Simulation summary

Calculations on ScMn2Ni3Sb3 (space group Imm2, no. 44) with r2SCAN yield a net magnetic moment of 0.90 μB per atom.

With r2SCAN+rVV10, we obtain for HfSe2S (space group P21/m, no. 11) a net magnetic moment of 0.00 μB per atom.

With r2SCAN+rVV10, we obtain for ordered FrI0.5Br2.5 (space group P21/m, no. 11) a net magnetic moment of 0.00 μB per atom.

Calculations on CuScS2 (space group P3m1, no. 156) with vdW-DF3-opt2 yield a net magnetic moment of 0.00 μB per atom.

Calculations on SbIBr2Cl8 (space group P-1, no. 2) with r2SCAN+rVV10 yield a net magnetic moment of 0.00 μB per atom.

Calculations on HgCrO4 (space group Cmcm) with r2SCAN+rVV10 yield a net magnetic moment of 0.00 μB per atom.

With PBE, we obtain for Cr2OS2 (space group P4/mmm, no. 123) a net magnetic moment of 0.00 μB per atom.

Calculations on La2CeO5 (space group C2/c) with r2SCAN yield a net magnetic moment of 0.00 μB per atom.